First-principles data

## HfSn₃O₈ (P-42m, No. 111), pressure: 4 GPa
DFT (r2SCAN) results
hole effective mass (harmonic mean over directions): 1.285 m_e

## Li₂BiH₅ (I4/m, No. 87)
DFT (LDA) results
remark: without LO-TO splitting
top zone-centre optical mode: 1529 1/cm

## TiWAl₆ (P4/mmm, No. 123)
EAM (force field) results
remark: doubtful: it relaxed to a cell whose proportions differ from the given one's by over 8%
G_Hill: 25.18 GPa
Young's modulus E in the Hill approximation: 68.56 GPa
second-order elastic constant C11: 107.7 GPa
second-order elastic constant C12: 75.23 GPa
second-order elastic constant C13: 69.64 GPa
second-order elastic constant C33: 100.1 GPa

## Bi₂FeAlO₆ (C2/m, No. 12)
HSE03 results
remark: doubtful: the k-mesh, or the interpolation on it, may be too coarse
total magnetic moment per atom: 0.19 μB per atom